First-principles data

- NbW2 (Cmmm), (010) surface, 13.5 Å film: r2SCAN+SOC computed bandgap energy 0.00 eV
- monoclinic HgSe2Te (C2/m), two-dimensional structure, 2-layer-thick film: HSEsol computed bandgap energy 1.30 eV
- triclinic ordered CoPTe0.625Se0.375 (P1): GW (G0W0@PBEsol) computed bandgap energy 0.83 eV
- KIBr (C2/m): HSE06 hybrid DFT computed bandgap energy 3.16 eV